{"compound": "0.25 ML O(hcp)/Ru(0001)-(2×2)", "system": "surface O atom (bonded to 3 Ru, and to Mo of the adsorbate; 0.1 Å above the adsorbate-free surface's top heavy atom) beside reacted MoOCl4 (split into Cl3MoO (on O and Ru) and Cl (on Ru)), coverage 0.99 per nm²", "method": "r2SCAN+rVV10", "remark": "other products may be lower", "shortest O-Ru bond distance [Å]": 2.02, "largest bonded O–Ru distance [Å]": 2.06, "oxygen–molybdenum bond distance to the adsorbate [Å]": 2.36}